When the Sr-Sr pair (Sr_Hf–Sr_Hf) in ferroelectric orthorhombic HfO₂ (in its lowest form at each charge) is calculated with DD-r²SCAN (remark: not checked against measurements), the double acceptor level (1-/2-) above Ev is 1.58 eV, the shift per unit pressure of the (-1/-2) defect level measured from the valence band edge, ET − EV is 11 meV/GPa and the rate of change with pressure of EC − ET for the (-1/-2) level is 0 meV/GPa.